PET-OMat-S (machine-learned potential) predicts that VN [P6₃/mmc] (+1% (0001) biaxial strain, out-of-plane dimension fixed) has a lowest q = 0 optical phonon frequency ν_opt (minus sign if imaginary) of 237.4 cm⁻¹.
PBE+D3 predicts that PbSnO2 [P4mm] has an effective mass of electrons of 0.28 mₑ.
When SnO2 (tetragonal, P42/mnm) is measured, the density is 7 g/cm³. DFT (PBE) predicts that SnO₂ [P6₂22] has a mass density of 3.591 g/cm³, a ⟨d_NN⟩ of 1.950 angstrom, an a of 6.030 angstrom, a unit-cell parameter c of 6.640 angstrom and an average distance from the Sn site to its 4 nearest neighbors of 1.950 angstrom.
DFT (PBE) gives In₂Ga₂As₃Bi [P3m1] a cell volume per atom of 28.9 Å3/atom.